crystal; symmetry; system; method; remark; result; experimental value
ordered Ga0.25Al0.75As; Cm, No. 8; -; r2SCAN0; -; "calculated widest gap near the Fermi level 2.952 eV; calculated gap between filled and empty levels 2.952 eV"; Ga0.25Al0.75As (alloy, F-43m): band gap 2.0 eV (300 K, indirect, Schottky barrier photoresponse)
In2NP; Cm; neutral In vacancy (site 1 of 6), 36-atom cell, from the pure elements; HSE06; doubtful: it includes the strain energy of another functional's geometry; formation energy 4.01 eV; -
KICl2; R-3m; neutral H interstitial, 28-atom cell; LDA; doubtful; calculated widest gap near the Fermi level 0.756 eV; -
BaMnP2O7; P-1, No. 2; -; HSE06; -; magnetic moment 0.45 μB per atom; -
CaZn2Bi2; P-3m1, No. 164; -; r2SCAN+SOC; doubtful: it includes the strain energy of another functional's geometry; formation energy -0.34 eV per atom; -
BaCu4P2; C2/m, No. 12; -; PBEsol; -; lowest optical phonon at the zone centre (negative if imaginary) 72.41 cm⁻¹; -
ordered Sc2Se1.5S1.5; C2/m, No. 12; -; rev-vdW-DF2; -; volume 22.4 Å³ per atom; -
BaSnBi2; -; film with its surfaces parallel to the (001) planes, ~9 Å thick, indexed on the ordered crystal's axes, outermost Bi replaced by As; HSE06; doubtful: the cells may differ in a second way, such as a distortion that only some of them made, so their differences needn't come from the stated change; work function 3.80 eV; -